First-principles data

## hydrogen-terminated Si(111) surface with one H atom bonded to each topmost Si, reaction Si-H* + SiH3(NiPr2) → Si-SiH3* + HNiPr2 (ligand exchange on a hydrogen-ended surface), A_cell = 1.15 nm²
rev-vdW-DF2//r2SCAN+rVV10 results
remark: not checked against measurements; a lower path may exist
ΔE‡ relative to the adsorbed reactants: 0.98 eV
E_TS relative to the separated reactants: 0.54 eV
activation barrier for the reverse reaction, starting from the adsorbed products: 0.92 eV
overall activation energy (maximum energy increase from any state to any later state, including desorption): 0.98 eV

## amorphous SiO2 with 4.1 OH per nm², carrying the product of O-H* + Mo(NtBu)2(NMe2)2 → O-Mo(NtBu)2(NMe2)* + HNMe2, reaction Mo(NtBu)2(NMe2)* + H2 → MoH(NtBu)(NHtBu)(NMe2)*, 1.45 nm² cell
ωB97M-V//r2SCAN+rVV10 results
remark: not checked against measurements; one patch of a glass that a learned potential made; the slab has a lower form
energy barrier with respect to the adsorbed state: 1.69 eV
TS energy relative to separated reactants: 1.60 eV
reaction energy from the separated reactants to the adsorbed products, with the surface annealed: 0.24 eV

## amorphous Si3N4 with 4.3 NH2 and 4.3 NH per nm², etch step (*N)3SiF + H2O(g) → (*N)2SiF(OH) + *NH (H2O breaking the Si-N back bond), four-coordinate silicon site, initial bond distances 1.59 Å to fluorine and 1.73, 1.76 and 1.78 Å to nitrogen, 1.16 nm² cell
RPBE//r2SCAN+rVV10 results
remark: r2SCAN+rVV10 missed its lab check on barriers; its edge-sharing tetrahedra may be unusually reactive; one patch of a glass that a learned potential made; one site of one small amorphous model; the surface is metastable, as it has a lower form
reaction barrier with respect to the adsorbed reactant: 1.14 eV
TS energy relative to separated reactants: 0.94 eV
activation barrier in the reverse direction: 2.00 eV